Simulation summary

cubic Zr₅SnN₈ (F4̄3m) by GGA-PBEsol => Poisson's ratio (Hill average) 0.310, longitudinal speed of sound in a polycrystal 7.362 km/s, transverse speed of sound in a polycrystal 3.866 km/s, elastic Debye temperature 542.3 K